First-principles data

Calculations on ZnSiS3 (space group Cc, #9) with GGA-PBEsol (remark: doubtful) yield a conduction-band effective mass of 0.49 m_0.